Simulation summary

CaO8Pu2Sc (Pmmn, no. 59) | r²SCAN | ΔH_f: -3.13 eV/atom
CaMgGe2S6 (C2/c) | r²SCAN | Mg quadrupolar coupling magnitude: 11.5 MHz | highest ν_NQR(Mg): 3.44 MHz | main component V_zz of the EFG tensor at Ge: -6.69 ×10²¹ V/m² | (V_xx − V_yy)/V_zz at the Ge site: 0.90 | Ge quadrupolar coupling magnitude: 31.7 MHz | highest ν_NQR(Ge): 4.92 MHz
CaGe2LaPd4 (P-6m2, no. 187) | r²SCAN | DOS(E_F): 0.55 per eV per atom
Mg2Na3NpS6 (C2/m, no. 12) | HSE06 | calculated E_gap: 2.05 eV
Al2SnSr6 (Immm, no. 71), 119Sn Mössbauer parameters | r²SCAN | site-averaged isomer shift δ_IS (CaSnO3 or SnO2 reference): 2.00 mm/s
CoPaTe2 (P1, no. 1) | r2SCAN+rVV10 | hole density-of-states effective mass: 2.8 m0 | N_V (300 K): 1.2e+20 cm⁻³ | energy separation ΔE to the next valence band: 0.21 eV
Cs2AgGdBr6 (Fm-3m) | r2SCAN+rVV10 | main component V_zz of the EFG tensor at Cs: 0.00 ×10²¹ V/m² | main component V_zz of the EFG tensor at Ag: 0.00 ×10²¹ V/m² | main component V_zz of the EFG tensor at Gd: 0.00 ×10²¹ V/m² | main component V_zz of the EFG tensor at Br: 12.2 ×10²¹ V/m² | (V_xx − V_yy)/V_zz at the Br site: 0.00 | Br quadrupolar coupling magnitude: 91.0 MHz
C16H10N4 (P-1) | r2SCAN+rVV10 | second-order elastic constant C45: 9.4 GPa | second-order elastic constant C46: -2.9 GPa | second-order elastic constant C56: -1.5 GPa
CrMnTe4 (P2/m, no. 10) | r2SCAN+rVV10 | volume per atom: 26.3 Å³ per atom
Fe12GaSi3 (R-3m, no. 166) | r²SCAN | average QTAIM atomic volume of Fe: 10.9 Å^3 | average QTAIM atomic volume of Ga: 12.4 Å^3 | average QTAIM atomic volume of Si: 12.8 Å^3
Ge3IrNi4Y2 (P-4m2, no. 115) | r²SCAN | plasma frequency ω_p: 4.06 eV | Fermi-surface rms average of v_F: 3.49 ×10⁵ m/s | λ × ρ_0: 11.2 ×10⁻¹⁶ Ω m² | smallest intraband plasma frequency: 2.23 eV | maximum plasma frequency: 4.71 eV | resistivity–mean free path product along the best axis: 8.71 ×10⁻¹⁶ Ω m²
FrPbSb (C2/m, no. 12) | HSE06 | calculated band gap with SOC: 0.00 eV
C2H6CdO6 (P21/c, no. 14) | r2SCAN+SOC | valence-band spin splitting: 0.00 meV | α (VB spin splitting): 0.00 eV Å | SOC-induced conduction-band spin splitting: 0.00 meV | conduction-band spin-splitting coefficient α: 0.00 eV Å
AgRb2Se4V (Fddd, no. 70) | r2SCAN+rVV10 shifted to the HSE06 gap | calculated absorption onset relative to the band gap: 0.16 eV | photon energy at which the direct absorption coefficient reaches 10 μm⁻¹: 2.37 eV | optical absorption coefficient for vertical transitions at a wavelength of 589 nm: 0.49 per μm | ideal solar cell efficiency η (thickness L = 0.5 μm, direct absorption): 18.0 %
BaCuO7P2 (P-1, no. 2) | r2SCAN shifted to the HSE06 gap | photon energy at which the direct absorption coefficient reaches 1 μm⁻¹: 4.36 eV | calculated absorption onset relative to the band gap: 0.04 eV | photon energy at which the direct absorption coefficient reaches 10 μm⁻¹: 4.60 eV | optical absorption coefficient for vertical transitions at a wavelength of 589 nm: 0.00 per μm | ideal solar cell efficiency η (thickness L = 0.5 μm, direct absorption): 0.0 %
C6H4AgNO2 (P21/c, no. 14) | r2SCAN+rVV10 | hole eff. mass (11° from bc-plane normal): 13 m0 | m_h* along b: 37 m0
Ge3La2MgNi4 (P-4m2, no. 115) | r²SCAN | Fermi-level DOS projected onto La 5d orbitals (per eV per La atom): 0.59 | Fermi-level DOS projected onto La 4f orbitals (per eV per La atom): 0.073 | Fermi-level DOS projected onto Ni 3d orbitals (per eV per Ni atom): 0.59 | Fermi-level DOS projected onto Ge 4s orbitals (per eV per Ge atom): 0.032 | Fermi-level DOS projected onto Ge 4p orbitals (per eV per Ge atom): 0.43
RbNaInF5 (C2/c) | r²SCAN | volume per atom: 17.8 Å³ per atom
As3GeSc4 (Pm-3m, no. 221) | r²SCAN | ΔH_f: -1.35 eV/atom
B2Fe5SiTi2 (P4/mbm, no. 127) | r²SCAN | d_NN(Fe–B): 2.04 Å | d_NN(Fe–Si): 2.37 Å | d_NN(Ti–B): 2.41 Å
Al2Ir (Cmcm, no. 63) | r²SCAN | 400–700 nm absorption cross section per volume of a sphere in water in the small-particle limit: 13 μm²/μm³ | 700–1350 nm absorption cross section per volume of a sphere in water in the small-particle limit: 5.5 μm²/μm³
C4H20B6N2O14 (P-1, no. 2) | r2SCAN+rVV10 shifted to the HSE06 gap | refractive index at 589 nm for light polarized at 52° to a: 1.50 | n(589 nm) at 18° from c: 1.56 | refractive index for 589 nm light polarised at an angle of 31° to the b-axis: 1.58
Ge4Pd3SiSr2 (P-4m2, no. 115) | r²SCAN | interband contribution to ε_2 at 0.5 eV: 70 | interband contribution to ε_2 at 0.75 eV: 56 | interband contribution to ε_2 at 1 eV: 34 | interband contribution to ε_2 at 1.25 eV: 27 | interband contribution to ε_2 at 1.5 eV: 20 | interband contribution to ε_2 at 2 eV: 13
Mo5NiTi6 (Cmmm, no. 65) | r²SCAN | DOS(E_F): 1.05 per eV per atom
MgCl2·10H2O (C2/m, no. 12) | r2SCAN+rVV10 | theoretical density: 1.66 g cm⁻³
CoIrS4 (P21/c, no. 14) | r²SCAN | second-order elastic constant C44: 86.0 GPa | second-order elastic constant C55: 78.6 GPa | second-order elastic constant C66: 78.1 GPa | second-order elastic constant C15: 16.7 GPa | second-order elastic constant C25: -4.0 GPa | second-order elastic constant C35: -14.9 GPa
Au6Ca5Si4 (Cm, no. 8) | r²SCAN | calculated band gap with SOC: 0.00 eV
Sn5Te6 (R-3m, no. 166) | r2SCAN+rVV10 | G: 12.6 GPa | Young's modulus: 33.8 GPa | Poisson's coefficient ν: 0.35 | theoretical density: 6.45 g cm⁻³ | hydrostatic bulk modulus: 35.8 GPa | universal anisotropy: 0.97
Pt4Sn (I4/m) | r²SCAN | average net Bader charge per Pt atom: -0.30 e | average net Bader charge per Sn atom: 1.21 e
Cr4NbW (F-43m, no. 216) | r²SCAN | volume per atom: 13.3 Å³ per atom
C7H10NO5P (P-1) | r2SCAN+rVV10 | d_NN(H–O): 1.01 Å | d_NN(H–N): 1.04 Å | d_NN(C–H): 1.08 Å | d_NN(C–O): 1.22 Å | C–C nearest-neighbor distance: 1.39 Å | d_NN(H–P): 1.40 Å
CaSe2Sn (P4/nmm, no. 129) | r2SCAN+rVV10 | first-order pressure coefficient of the electronic gap: -54.3 meV/GPa | calculated volumetric deformation potential of the energy gap: 2.95 eV | calculated direct-gap volume deformation potential a_V: 2.86 eV | hydrostatic bulk modulus: 54.3 GPa